Simulation summary

Hf2ZrTaS8 (P3m1), at 8 GPa / HSE06+D3(BJ) / density of states within about 0.4 eV of the Fermi level 0.175 states/eV per atom
Cr2IrAsO8 (Cmmm) / MVS (remark: doubtful) / density of states within about 0.4 eV of the Fermi level 0.223 states/eV per atom / spin polarisation near the Fermi level 93.38 % / largest spin moment on one atom 2.644 μB
GaAlHgNi3 (Pmmm), under biaxial strain of +1% in the (001) plane / vdW-DF3-opt1 / density of states within about 0.4 eV of the Fermi level 0.474 states/eV per atom
Re4S2Te3Se3 (Pm) / rVV10 / density of states within about 0.4 eV of the Fermi level 0.355 states/eV per atom / shear modulus (Hill average) 27.77 GPa / Young's modulus (Hill average) 70.36 GPa / Poisson's ratio (Hill average) 0.267